| formula | symmetry | theory | result |
|---|---|---|---|
| Sc₃Ni₆Ge₂ (scandium nickel germanide) | Im3̄m | r2SCAN meta-GGA | d_NN(Ni–Ge) 2.38 Å; d_NN(Sc–Ni) 2.66 Å |
| intermetallic PdCu₂Au | P4/mmm | r2SCAN meta-GGA | Re ε_r at 633 nm wavelength -9.6; ε_2 at 633 nm 17 |